PBE gives a 2D slab of ordered Hf$_{0.75}$Zr$_{0.25}$Se$_{2}$ (uniaxial strain of +1.5% parallel to the shortest primitive vector) a hole effective mass (harmonic mean over directions) of 0.179 mₑ, a strain energy E$_{s}$ of 1.751 meV per atom and a 2D uniaxial stress σ (positive in tension) of 0.940 N/m.

TPSS predicts that cubic HgSO$_{4}$ in F$\bar{4}$3m (at 4 GPa) has a hole effective mass (harmonic mean over directions) of 5.138 mₑ.

PBE+D3(BJ) gives orthorhombic ordered Sn$_{0.5}$Si$_{0.5}$O$_{2}$ in F222 (-2% equibiaxial strain in (001)) (remark: doubtful) a hole effective mass (harmonic mean over directions) of 2.055 mₑ.

GLLB-SC predicts that cubic In$_{2}$Ge$_{2}$O$_{7}$ (+1.2% equibiaxial strain in (001)) (remark: doubtful) has a hole effective mass (harmonic mean over directions) of 1.172 mₑ.

PBEsol gives tetragonal tin zirconium titanium oxide (SnZrTi$_{2}$O$_{8}$) in P$\bar{4}$m2 (remark: doubtful) a hole effective mass (harmonic mean over directions) of 2.089 mₑ.

GLLB-SC gives monoclinic ordered Cd$_{0.25}$Zn$_{0.75}$O in Cm a hole effective mass (harmonic mean over directions) of 0.617 mₑ.

AM05 predicts that trigonal lanthanum lutetium oxide (LaLuO$_{3}$) in P$\bar{3}$m1 has a hole effective mass (harmonic mean over directions) of 5.657 mₑ.

WC gives trigonal ordered Mg$_{0.25}$Zn$_{0.75}$O in P3m1 (uniaxial [1$\bar{1}$00] strain of -1.6%) a hole effective mass (harmonic mean over directions) of 0.680 mₑ.